DFT results

formula; system; theory; remark; result
gaseous Si(GeH3)(OMe)3; name: (germyl)trimethoxysilane; ωB97M-V//ωB97X-D3(BJ); "not checked against measurements; the ion is at best metastable"; "adiabatic electron affinity -0.58 eV; anion vertical detachment energy 0.84 eV"
gaseous Ni(CO)2(PF3); name: dicarbonyl(trifluorophosphine)nickel; B2GP-PLYP-D3(BJ)//ωB97X-D3(BJ); not checked against measurements; "adiabatic electron affinity 1.33 eV; anion vertical detachment energy 1.55 eV"
gaseous Nb(SH); name: (sulfanyl)niobium; CCSD(T)//ωB97X-D3(BJ); "not checked against measurements; a ground state's spin is unsure; spin-contaminated"; "adiabatic electron affinity 1.05 eV; anion vertical detachment energy 1.07 eV"
gaseous OEt; name: ethoxyl radical; CCSD(T)//ωB97X-D3(BJ); a structure keeps a stray imaginary mode; adiabatic electron affinity 1.66 eV
gaseous GeF(NH2)3; name: triaminofluorogermane; B2GP-PLYP-D3(BJ)//ωB97X-D3(BJ); "not checked against measurements; the ion is at best metastable"; "adiabatic electron affinity -0.51 eV; anion vertical detachment energy 1.63 eV"
gaseous Pt(CO)(PH3); name: carbonyl(phosphine)platinum; ωB97M-V//ωB97X-D3(BJ); not checked against measurements; adiabatic electron affinity 0.08 eV
gaseous CH3OCH2C(CH3)OH; -; ωB97M-V//ωB97X-D3(BJ); not checked against measurements; adiabatic electron affinity 0.08 eV
gaseous SnH3(NHtBu); name: (tert-butylamido)trihydridotin; PBE0-D3(BJ)//ωB97X-D3(BJ); "not checked against measurements; the ion is at best metastable"; "adiabatic electron affinity -0.20 eV; anion vertical detachment energy 1.15 eV"
gaseous BCl2(OiPr); name: dichloro(isopropoxy)borane; CCSD(T)//ωB97X-D3(BJ); "not checked against measurements; the ion is at best metastable; a dipole-bound anion wouldn't show in this basis"; adiabatic electron affinity -0.30 eV
gaseous Ir(dmae)2; name: bis(2-dimethylaminoethoxo)iridium; r2SCAN-D4//ωB97X-D3(BJ); "not checked against measurements; more diffuse functions might bind the anion more; the ion is at best metastable"; "adiabatic electron affinity -0.13 eV; anion vertical detachment energy 0.12 eV"
gaseous TiH2(SH); name: dihydrido(sulfanyl)titanium; ωB97M-V//ωB97X-D3(BJ); not checked against measurements; adiabatic electron affinity 1.52 eV
gaseous SiMeCl3; name: trichloro(methyl)silane; ωB97M-V//ωB97X-D3(BJ); -; adiabatic electron affinity 0.22 eV
gaseous N(OH); name: hydroxonitrogen; B2GP-PLYP-D3(BJ)//ωB97X-D3(BJ); "not checked against measurements; more diffuse functions might bind the anion more; the ion is at best metastable"; "adiabatic electron affinity -0.24 eV; anion vertical detachment energy -0.04 eV"
gaseous Si(nBu)Cl3; name: butyltrichlorosilane; PBE0-D3(BJ)//ωB97X-D3(BJ); this method's mean absolute error is over its lab check's limit; adiabatic electron affinity 0.38 eV
gaseous Hf(vinyl)Cl2; name: dichloro(vinyl)hafnium; ωB97M-V//ωB97X-D3(BJ); not checked against measurements; adiabatic electron affinity 1.24 eV
gaseous Zr(vinyl)(OMe)2; name: dimethoxo(vinyl)zirconium; ωB97M-V//ωB97X-D3(BJ); "not checked against measurements; a ground state's spin is unsure"; adiabatic electron affinity (the anion is rearranged) 0.17 eV
gaseous hmds; name: bis(trimethylsilyl)aminyl radical; PBE0-D3(BJ)//ωB97X-D3(BJ); this method's mean absolute error is over its lab check's limit; adiabatic electron affinity 2.44 eV
gaseous SnF3(C2H4); name: (ethylene)trifluorotin; ωB97M-V//ωB97X-D3(BJ); not checked against measurements; adiabatic electron affinity (the anion is in loosely held pieces) 4.07 eV
gaseous SiF2(NH3); name: amminedifluorosilicon; CCSD(T)//ωB97X-D3(BJ); "not checked against measurements; the ion is at best metastable; a dipole-bound anion wouldn't show in this basis"; adiabatic electron affinity (the anion is in loosely held pieces) -0.11 eV
gaseous Mo(tBu)Cl4; name: (tert-butyl)tetrachloromolybdenum; ωB97M-V//ωB97X-D3(BJ); not checked against measurements; adiabatic electron affinity 3.79 eV
gaseous SbH(NHMe)2; name: hydridobis(methylamido)antimony; PBE0-D3(BJ)//ωB97X-D3(BJ); "not checked against measurements; the ion is at best metastable"; "adiabatic electron affinity -0.19 eV; anion vertical detachment energy 0.95 eV"
gaseous GeH2(NEt2); name: (diethylamido)dihydridogermanium; ωB97M-V//ωB97X-D3(BJ); not checked against measurements; adiabatic electron affinity 1.56 eV
gaseous C6HF5; name: pentafluorobenzene; PBE0-D3(BJ)//ωB97X-D3(BJ); this method's mean absolute error is over its lab check's limit; adiabatic electron affinity 0.25 eV
gaseous SiH2(iBu); name: dihydrido(isobutyl)silicon; CCSD(T)//ωB97X-D3(BJ); -; adiabatic electron affinity 1.27 eV
gaseous Mo(CO)5(PMe3); name: pentacarbonyl(trimethylphosphine)molybdenum; B2GP-PLYP-D3(BJ)//ωB97X-D3(BJ); "not checked against measurements; an electronic state is unsure; more diffuse functions might bind the anion more; the ion is at best metastable; a dipole-bound anion wouldn't show in this basis"; adiabatic electron affinity -0.11 eV
gaseous HfCp(OMe)3; name: (cyclopentadienyl)trimethoxohafnium; r2SCAN-D4//ωB97X-D3(BJ); "not checked against measurements; the ion is at best metastable"; "adiabatic electron affinity -0.70 eV; anion vertical detachment energy 0.85 eV"
gaseous CoH(CO)2; name: dicarbonylhydridocobalt; ωB97M-V//ωB97X-D3(BJ); "not checked against measurements; the double hybrid and the other functionals disagree"; "adiabatic electron affinity 1.17 eV; anion vertical detachment energy 1.96 eV"
gaseous Ta(NtBu)(NEt2)3; name: (tert-butylimido)tris(diethylamido)tantalum (TBTDET); B2GP-PLYP-D3(BJ)//ωB97X-D3(BJ); "not checked against measurements; the ion is at best metastable"; "adiabatic electron affinity -0.55 eV; anion vertical detachment energy 0.44 eV"
gaseous GeMe2(acac); name: (acetylacetonato)dimethylgermanium; ωB97M-V//ωB97X-D3(BJ); not checked against measurements; adiabatic electron affinity (the anion is rearranged) 1.37 eV
gaseous CH3OCHCH2OCH3; -; ωB97M-V//ωB97X-D3(BJ); not checked against measurements; adiabatic electron affinity (the anion is in loosely held pieces) 1.28 eV
gaseous ZrI3; name: zirconium triiodide; CCSD(T)//ωB97X-D3(BJ); "not checked against measurements; a ground state's spin is unsure"; adiabatic electron affinity 1.76 eV
gaseous pyrazine; -; ωB97M-V//ωB97X-D3(BJ); "more diffuse functions might bind the anion more; the ion is at best metastable"; adiabatic electron affinity -0.03 eV